r2SCAN molecular dynamics run on α-cristobalite SiO2(101) with 4.9 × 10¹⁴ F atoms/cm², recoil ejection of SiF from the surface, kick 50° from the outward normal at a random open azimuth to the group SiF as a whole, which has 3 Si-O bonds to the surface and whose Si lies 1.45 Å below the highest atom, 1.63 nm² cell at 0 K, one trajectory after a recoil of 29.55 eV finished: attractive force drawing SiF back to the surface after 7.44 fs = 8.58 eV/Å, attractive force drawing SiF back to the surface after 17.27 fs = 5.45 eV/Å, attractive force drawing SiF back to the surface after 28.75 fs = 1.72 eV/Å, attractive force drawing SiF back to the surface after 40.65 fs = 1.17 eV/Å, attractive force drawing SiF back to the surface after 55.91 fs = 1.43 eV/Å, attractive force drawing SiF back to the surface after 71.71 fs = 1.63 eV/Å